Computed values

| Crystal | Space group | Case | Theory | Remark | Result |
|---|---|---|---|---|---|
| α-Al2O3 | R-3c | Cl on the O site next to Ga on the Al site, charge +2, spin 1/2, about C1 symmetry, nucleus: O with 4 Al at 1.90 to 2.10 Å, 2.34 Å from the atom with the most spin | PBEsol on HSE06 geometries | - | isotropic hyperfine parameter a for ¹⁷O -23.8 MHz; axial component of the ¹⁷O hyperfine tensor, (A∥ − A_iso)/2 -47.2 MHz; electric quadrupole interaction constant eQV_zz/h of O-17 -3.16 MHz; net spin within the atom's Voronoi cell 0.294 electrons |
| monoclinic ZrO2 | P21/c | Y on the Zr site, charge +1, spin 1, about C1 symmetry, nucleus: O with 3 Zr at 2.07 to 2.17 Å, 2.66 Å from the atom with the most spin | PBEsol on HSE06 geometries | a lower, rearranged state exists | isotropic hyperfine parameter a for ¹⁷O -3.46 MHz; axial component of the ¹⁷O hyperfine tensor, (A∥ − A_iso)/2 -6.97 MHz; electric quadrupole interaction constant eQV_zz/h of O-17 1.06 MHz; net spin within the atom's Voronoi cell 0.090 electrons |
| HfO2 | Pca21 | Ti on Hf's site, charge +2, spin 1, about C1 symmetry, nucleus: O with 1 Ti at 1.91 Å and 2 Hf at 2.23 to 2.54 Å, 2.78 Å from the atom with the most spin | DD-PBE0 on HSE06 geometries | a lower, rearranged state exists; the electron may be partly the host's own | isotropic hyperfine parameter a for ¹⁷O -23.6 MHz; axial component of the ¹⁷O hyperfine tensor, (A∥ − A_iso)/2 -37.6 MHz; electric quadrupole interaction constant eQV_zz/h of O-17 -7.06 MHz; net spin within the atom's Voronoi cell 0.476 electrons |
| HfSiO4 | I41/amd | P on the Si site next to Y on the Hf site, charge +1, spin 1/2, about Cs symmetry, nucleus: O with 1 Si at 1.59 Å, 1 Hf at 2.12 Å and 1 Y at 2.35 Å, 2.52 Å from the atom with the most spin | DD-PBE0 on HSE06 geometries | - | isotropic hyperfine parameter a for ¹⁷O -1.18 MHz; axial component of the ¹⁷O hyperfine tensor, (A∥ − A_iso)/2 -4.76 MHz; electric quadrupole interaction constant eQV_zz/h of O-17 -3.10 MHz; net spin within the atom's Voronoi cell 0.027 electrons |
| hexagonal La2O3 | P-3m1 | Y on La's site next to a vacancy of O, charge -1, spin 1/2, on the O site with 6 La at a mean 2.73 Å, about C1 symmetry, nucleus: O with 1 Y at 2.29 Å and 3 La at 2.31 to 2.35 Å, 4.56 Å from the atom with the most spin | DD-PBE0 on HSE06 geometries | this charge is never the stable one; the defect's images may have set the spin's place | isotropic hyperfine parameter a for ¹⁷O -2.31 MHz; axial component of the ¹⁷O hyperfine tensor, (A∥ − A_iso)/2 -3.56 MHz; electric quadrupole interaction constant eQV_zz/h of O-17 0.91 MHz; net spin within the atom's Voronoi cell 0.064 electrons |
| β-Ga2O3 | C2/m | Hf on Ga's site next to interstitial O, charge 0, spin 1/2, on the Ga site with 6 O at a mean 2.00 Å, about C1 symmetry, nucleus: O with 2 Ga at 1.86 to 1.92 Å, 1 Hf at 2.05 Å and 1 O at 2.05 Å, 2.05 Å from the atom with the most spin | HSE06 hybrid DFT | this charge is never the stable one | isotropic hyperfine parameter a for ¹⁷O -52.3 MHz; axial component of the ¹⁷O hyperfine tensor, (A∥ − A_iso)/2 -46.4 MHz; electric quadrupole interaction constant eQV_zz/h of O-17 -2.47 MHz; asymmetry parameter of the electric-field-gradient (EFG) tensor 0.41; net spin within the atom's Voronoi cell 0.256 electrons; site-projected net spin of s character (PAW sphere) 0.008 electrons |
| anatase TiO2 | I41/amd | Mn on the Ti site, charge 0, spin 3/2, about D2d symmetry, nucleus: O with 1 Mn at 1.90 Å and 2 Ti at 1.93 to 1.99 Å, 1.9 Å from the atom with the most spin, mean of 4 alike | r2SCAN on HSE06 geometries | in a test radical the isotropic part was over 25% off the all-electron value | isotropic hyperfine parameter a for ¹⁷O -1.52 MHz; axial component of the ¹⁷O hyperfine tensor, (A∥ − A_iso)/2 2.38 MHz |
| ordered Hf0.5Zr0.5O2 | Pc | Sc on the Hf site next to Sc on the Hf site, polar orthorhombic phase, Hf and Zr in alternate (001) planes, charge -1, spin 1/2, about C1 symmetry, nucleus: O with 2 Zr at 2.04 to 2.14 Å and 1 Hf at 2.15 Å, 2.77 Å from the atom with the most spin | r2SCAN on HSE06 geometries | this charge is never the stable one; in a test radical the isotropic part was over 25% off the all-electron value | isotropic hyperfine parameter a for ¹⁷O -6.09 MHz; axial component of the ¹⁷O hyperfine tensor, (A∥ − A_iso)/2 -4.88 MHz |